Simulation summary

LuYIr6BC3 (P-6m2) was studied in PBE, where its DOS within ~0.4 eV of E_F equals 0.402 states/eV per atom.
Within RPBE, Co2 Fe5 Ni3 (P2/m, No. 10) is found to have a DOS within ~0.4 eV of E_F of 0.964 states/eV per atom, a spin polarization near E_F of -32.67 % and a largest local magnetic moment (spin contribution) of 2.538 μ_B.
Within LAK, TaMoN2 (Pmm2) is found to have a DOS within ~0.4 eV of E_F of 0.379 states/eV per atom.
Sn substituting for Al in C15 CaAl2 (Fd-3m) (1 in 16) was studied in WC, where its DOS within ~0.4 eV of E_F equals 0.491 states/eV per atom.
A neutral Si vacancy in NiSi (Pmmn) (32-atom cell) was studied in RPBE, where its DOS within ~0.4 eV of E_F equals 0.237 states/eV per atom.
P_Ge (site 2 of 4) in C1 Ge4 Si3 (R3m, No. 160) (1-in-16 replacement) was studied in PBEsol, where its DOS within ~0.4 eV of E_F equals 0.139 states/eV per atom.
Within PBEsol, V_Mg⁰ (site 2 of 3) in Li1 Mg7 (P6̄m2, No. 187) (48-atom simulation cell, +0.5% equibiaxial strain parallel to (0001)) is found to have a DOS within ~0.4 eV of E_F of 0.411 states/eV per atom.
Within r2SCAN, V_Al⁰ (site 1 of 4) in Al4 Ta1 Ti1 (Amm2, No. 38) (36-atom host supercell) is found to have a DOS within ~0.4 eV of E_F of 0.402 states/eV per atom.
Br3 Fe4 P3 Sr2 (Amm2, No. 38) was studied in r2SCAN, where its DOS within ~0.4 eV of E_F equals 0.396 states/eV per atom, its spin polarization near E_F equals -30.70 % and its largest local magnetic moment (spin contribution) equals 2.840 μ_B.
Within r2SCAN+SOC, Ta_Th in Ga2 Th1 (P6/mmm, No. 191) (1-in-8 replacement) (remark: doubtful) is found to have a DOS within ~0.4 eV of E_F of 0.354 states/eV per atom.
A neutral Mn-on-Si antisite in MoMn2Si (Fm-3m) (32-atom cell) was studied in PBEsol, where its DOS within ~0.4 eV of E_F equals 0.593 states/eV per atom, its spin polarization near E_F equals 9.00 %, its net spin magnetization integrated over the cell equals 1.161 μ_B and its largest local magnetic moment (spin contribution) equals 1.313 μ_B.
V_Si⁰ (site 1 of 4) in C1 Ge3 Si4 (R3m, No. 160) (32-atom host supercell) was studied in PBEsol, where its DOS within ~0.4 eV of E_F equals 0.216 states/eV per atom.